DFT results

Formula & Symmetry & System & Method & Remark & Result \\
\hline
trigonal CdHg$_5$Te$_6$ & P31m, no. 157 & - & PET-OMAD-S (machine-learned potential) & - & bulk elastic modulus 38 GPa \\
RhNi3Se8 & P-3m1 & neutral Se-on-Ni antisite, 36-atom cell & r2SCAN+D3(BJ) & - & mean radial shift ⟨Δr⟩ of the defect's first neighbours (negative if inward) 0.220 angstrom; largest host-atom relaxation distance 0.228 angstrom \\
rhombohedral Hf$_2$RhV$_3$ & R$\bar{3}$m, no. 166 & - & DFT (LDA) & - & near-Fermi-level density of states (DOS, window half-width ≈ 0.4 eV) 0.965 states/eV per atom \\
trigonal ordered In$_{0.5}$Ga$_{0.5}$Se$_{0.5}$Te$_{0.5}$ & P3m1, no. 156 & 2D sheet, 3 layers & DFT (LDA) & doubtful: the smearing may have much effect on the result & electron affinity χ 5.5 eV \\
cubic NbO(110) surface & Pm$\bar{3}$m, no. 221 & 3.9 Å film & DFT-PBEsol & - & γ$_{surf}$ 2.9 J/m^2 \\
α-C$_3$Mg$_2$(100) surface & - & 7.9 Å film & DFT-HSE06 & - & ionization potential 5.0 eV \\
BaHfV2O8 & P-3m1 & W substituting for V, 1 in 6 & DFT-PBEsol & - & substitution energy E$_{sub}$ 2.0 eV \\
orthorhombic CdCu$_2$S$_2$Se$_2$Sn & Fmm2, no. 42 & lead incorporated on the tin sublattice ($\mathrm{Pb_{Sn}}$), 1 in 4 & DFT-r2SCAN & - & substitution energy E$_{sub}$ 0.7 eV \\
rhombohedral AsSSc$_2$(11$\bar{2}$0) surface & R$\bar{3}$m, no. 166 & 7.5 Å film & DFT-PBEsol & - & near-Fermi-level density of states (DOS, window half-width ≈ 0.2 eV) 0.538 states/eV per atom \\
tetragonal Ge$_2$PdTi$_2$(100) surface & P4/mbm, no. 127 & 12.8 Å film & optB88-vdW & doubtful: it includes the strain energy of another functional's geometry & γ$_{surf}$ 1.8 J/m^2 \\
tetragonal Sn$_2$Ta(101) surface & I4/mcm, no. 140 & 10.8 Å film & optB88-vdW & doubtful: it includes the strain energy of another functional's geometry & γ$_{surf}$ 1.0 J/m^2 \\
cubic InNi$_4$Y & F$\bar{4}$3m, no. 216 & neutral vacant nickel site ($\mathrm{Va_{Ni}}$), 24-atom cell & HISS & - & near-Fermi-level density of states (DOS, window half-width ≈ 0.4 eV) 0.426 states/eV per atom \\
orthorhombic CuSScSe$_2$Sr(110) surface & Cmcm, no. 63 & 11.2 Å film & DFT-HSE06 & - & computed bandgap energy 2.0 eV \\
hexagonal BaGa$_2$Ir & P6$_3$/mmc, no. 194 & - & DFT-PBEsol & without LO-TO splitting & highest Γ-point phonon frequency 202 cm-1 \\
rhombohedral MnPt$_3$Sb$_8$ & R$\bar{3}$, no. 148 & - & DFT-PBEsol & not the ground state & bulk elastic modulus 101 GPa \\
CaPd3Au2 & P6/mmm & Pt substituting for Pd, 16.7% Pt & DFT-r2SCAN & - & near-Fermi-level density of states (DOS, window half-width ≈ 0.4 eV) 0.504 states/eV per atom \\
Cu$_5$Pd$_7$ & - & (100) thin film, about 7 Å thick ({10-10} on the underlying hexagonal axes), with Ni for the outermost Cu & DFT-r2SCAN & - & workfunction 4.9 eV \\
monoclinic NbO$_4$Zr(001) surface & C2/m, no. 12 & 6.4 Å film & HISS & doubtful: a missing or small moment may come from starting with too little spin, or none & workfunction 1.8 eV \\
MgHfPtPd & F-43m & (110) surface, 6.8 Å film & DFT-HSE06 & doubtful: it includes the strain energy of another functional's geometry & γ$_{surf}$ 1.4 J/m^2 \\
hexagonal InSb$_2$Ti$_6$ & P$\bar{6}$2m, no. 189 & bismuth incorporated on the antimony sublattice ($\mathrm{Bi_{Sb}}$), 16.7% Bi & DFT-r2SCAN & - & near-Fermi-level density of states (DOS, window half-width ≈ 0.4 eV) 0.720 states/eV per atom \\
orthorhombic AgAs$_2$CuIn$_4$Te$_4$ & C222, no. 21 & - & PET-OMat-S+D3(BJ) (machine-learned potential) & - & transverse wave speed c$_T$ in a polycrystalline solid 1.734 km/s; Debye temperature from elastic wave velocities 185.4 K \\
alpha-cristobalite GeO$_2$(100) surface & - & 5.0 Å film & DFT-HSE06 & - & average nearest-neighbor distance 1.745 angstrom; separation of the film's two opposite outermost atomic planes 2.348 angstrom; shortest interatomic distance 1.732 angstrom \\
FePt2Pd2Ni3 & P2/m & - & DFT-r2SCAN & - & cell volume per atom 13 Å^3/atom \\
BeCdSeTe & P3m1 & - & GW (G0W0 from r2SCAN) & - & computed bandgap energy 2.5 eV \\
MgPSn & - & (100) thin film, about 9 Å thick (on the ordered crystal's own axes), with Cd for the outermost Mg & rVV10 & - & workfunction 4.1 eV \\
tetragonal Mg$_4$NbPd$_5$(101) surface & P4/mmm, no. 123 & 8.7 Å film & DFT-PBEsol & - & near-Fermi-level density of states (DOS, window half-width ≈ 0.2 eV) 0.484 states/eV per atom \\
tetragonal RuSiY & P4/nmm, no. 129 & titanium incorporated on the ruthenium sublattice ($\mathrm{Ti_{Ru}}$), 1 in 8 & optB86b-vdW & doubtful: it includes the strain energy of another functional's geometry & substitution energy E$_{sub}$ 1.0 eV \\
cubic AuFe$_4$V & F$\bar{4}$3m, no. 216 & hafnium incorporated on the vanadium sublattice ($\mathrm{Hf_{V}}$), 1 in 4 & EV93 & doubtful & near-Fermi-level density of states (DOS, window half-width ≈ 0.4 eV) 0.746 states/eV per atom; spin polarization near the Fermi level -21.23 %; total magnetic moment per cell 26.41 Bohr magnetons; largest local spin magnetic moment μ$_{spin}$ 2.029 Bohr magnetons \\
orthorhombic BiLuO$_3$(100) surface & Pnma, no. 62 & 9.1 Å film & HISS+SOC & - & ionization potential 6.5 eV \\
WTi2VC4 & C2/m & - & DFT-r2SCAN & - & near-Fermi-level density of states (DOS, window half-width ≈ 0.2 eV) 0.381 states/eV per atom \\
Hägg carbide chi-C$_2$Fe$_5$ & - & - & DFT-r2SCAN & doubtful & cell volume per atom 9 Å^3/atom \\
CaCuF6 & R-3 & - & DFT-r2SCAN & - & near-Fermi-level density of states (DOS, window half-width ≈ 0.4 eV) 0.348 states/eV per atom; spin polarization near the Fermi level 98.80 %; largest local spin magnetic moment μ$_{spin}$ 0.658 Bohr magnetons \\